Calculated properties

H2O adsorbed on the Al/Rh termination of RhAl(110) was studied in detailed balance with unit sticking on r2SCAN+rVV10//rev-vdW-DF2 (remark: the same calculation in rev-vdW-DF2 missed its lab check on binding energies), where its log10 of the desorption rate constant in s⁻¹ at 200 °C equals 9.4, its log10 of the desorption rate constant in s⁻¹ at 300 °C equals 10.3 and its log10 of the desorption rate constant in s⁻¹ at 400 °C equals 10.9.

N2* on Ir(211) was studied in detailed balance with unit sticking on r2SCAN+rVV10//rev-vdW-DF2 (remark: the same calculation in rev-vdW-DF2 missed its lab check on binding energies), where its log10 of the desorption rate constant in s⁻¹ at 200 °C equals 3.8, its log10 of the desorption rate constant in s⁻¹ at 300 °C equals 5.8 and its log10 of the desorption rate constant in s⁻¹ at 400 °C equals 7.1.

Within detailed balance with unit sticking on optB88-vdW//rev-vdW-DF2, CH3NH2 adsorbed on Mo(110) (remark: the same calculation in rev-vdW-DF2 missed its lab check on binding energies) is found to have a log10 of the desorption rate constant in s⁻¹ at 200 °C of 3.3, a log10 of the desorption rate constant in s⁻¹ at 300 °C of 5.5 and a log10 of the desorption rate constant in s⁻¹ at 400 °C of 7.1.

Al(CH3)2Cp adsorbed on Al-terminated RuAl(100) was studied in detailed balance with unit sticking on rev-vdW-DF2 (remark: this method missed its lab check on binding energies), where its log10 of the desorption rate constant in s⁻¹ at 200 °C equals 2.5, its log10 of the desorption rate constant in s⁻¹ at 300 °C equals 5.5 and its log10 of the desorption rate constant in s⁻¹ at 400 °C equals 7.5.